Calculated properties

VCu<sub>7</sub> in Fm-3m by r²SCAN → mass per unit volume 8.565 g cm⁻³, mean nearest-neighbour distance 2.571 Å, lattice parameter a 7.271 Å, mean bond length between the Cu site and its 12 nearest neighbours 2.571 Å
In<sub>4</sub>N<sub>3</sub>P in R3m by r²SCAN → mass per unit volume 6.190 g cm⁻³, mean nearest-neighbour distance 2.208 Å, lattice parameter a 3.670 Å, unit cell dimension c 36.72 Å, mean radius of the first coordination shell around the indium site 2.205 Å